K2NiF4 (I4/mmm) / PBE / maximum local moment m_max: 1.58 μ_B / magnetization: 0.00 T / min(E_non-FM) − EFM: -130 meV per magnetic atom; vs experiment: ordered moment 2 μB (K2NiF4 type, for Ni)
CeMoN3 (R-3c) / r²SCAN / volume per atom: 12.1 Å^3/atom